Within r2SCAN+rVV10, UTeBr (space group Pmmn) is found to have a me* along a of 1.2 m₀, an electron effective mass along the b axis of 1.3 m₀ and a me*[001] of 1.7 m₀.